Sc5CoZn4 in P4/mmm | DFT (r2SCAN) | states at the Fermi level: 0.64 per eV per atom
La3Cu2Si4 in C2/m | DFT (r2SCAN) | states at the Fermi level: 0.48 per eV per atom
P<sub>2</sub>PdSr<sub>2</sub> in C2/m | DFT (r2SCAN) | states at the Fermi level: 0.36 per eV per atom
Ge<sub>3</sub>Nb<sub>2</sub>Zr<sub>3</sub> in P6<sub>3</sub>/mcm | DFT (r2SCAN) | states at the Fermi level: 0.56 per eV per atom
Br<sub>8</sub>Cu<sub>2</sub>PdTl<sub>3</sub> in P-3m1 | r2SCAN+U+rVV10 | states at the Fermi level: 0.25 per eV per atom
Er2Fe12P7 in Pm | DFT (r2SCAN) | states at the Fermi level: 0.48 per eV per atom
Pt<sub>15</sub>SnZn<sub>4</sub> in P4/mmm | DFT (r2SCAN) | states at the Fermi level: 0.80 per eV per atom
Y4HfIr5 in P4/mmm | DFT (r2SCAN) | states at the Fermi level: 0.36 per eV per atom
Al<sub>3</sub>HfNiRh<sub>2</sub>Zr<sub>2</sub> in Amm2 | DFT (r2SCAN) | states at the Fermi level: 0.49 per eV per atom
Ni<sub>2</sub>Pt<sub>3</sub>Rh<sub>4</sub> in C2/m | DFT (r2SCAN) | states at the Fermi level: 1.15 per eV per atom
YMnSi2 in Cmcm | DFT (r2SCAN) | states at the Fermi level: 0.27 per eV per atom
NbSnV in I4mm | DFT (r2SCAN) | states at the Fermi level: 0.43 per eV per atom
CoGaU in P-62m | DFT (r2SCAN) | states at the Fermi level: 0.68 per eV per atom
Ge<sub>3</sub>Ir<sub>2</sub>Mo in Pmc2<sub>1</sub> | DFT (r2SCAN) | states at the Fermi level: 0.76 per eV per atom
La2Ag4In5 in Immm | DFT (r2SCAN) | states at the Fermi level: 0.39 per eV per atom
Al<sub>2</sub>MgO<sub>12</sub>P<sub>3</sub> in Cc | DFT (r2SCAN) | states at the Fermi level: 0.33 per eV per atom